crystal  space group  functional  interband contribution to ε_2 at 3 eV  interband contribution to ε_2 at 5 eV
Zn5Mg5Ba2  Pmmm, no. 47  r2SCAN  9.5  2.4